Calculated properties

LDA gives the (11-20) surface plane of rhombohedral ScZnAlO4 in R3m (thickness t = 6.5 Å) an ionization potential (IP) of 5.6 eV.